Task: estimate the DFT (PBEsol) result for a (112̄0) slab of wurtzite ZnS (film 9.5 angstroms in thickness).
Answer: electron affinity 3.51 eV
When ZnS (phase not stated) is measured, the electron affinity is 3.9 eV (300 K).

Task: estimate the DFT (LDA) result for a (110) slab of B2 ScMg (Pm3̄m) (film 5.0 angstroms in thickness).
Answer: workfunction 3.64 eV

Q: What does DFT (PBE) give for a (112̄0) slab of rhombohedral GaInN₂ (R3m) (film 8.5 angstroms in thickness)?
A: The electron affinity is 4.63 eV.

Task: estimate the DFT (r2SCAN) result for a 2D sheet of trigonal MoSeTe (P3̄m1) (2L).
Answer: electron affinity 4.46 eV